First-principles data

formula  symmetry  functional  result
NaLa23V7O44(PO4)  P1  hybrid DFT (HSE06)  formation energy -3.29 eV per atom
Ba2CaB2N4  R-3m  hybrid DFT (HSE06)  net magnetic moment 0.00 μB per atom
Gd2V2O2Se3  C2/m  DFT (r2SCAN)  largest atomic moment 6.83 μB; magnetisation 0.00 T; lead of parallel spins over the best other order -66 meV per magnetic atom
ZnAlPS  R3m  HSE06+D3  net magnetic moment 0.00 μB per atom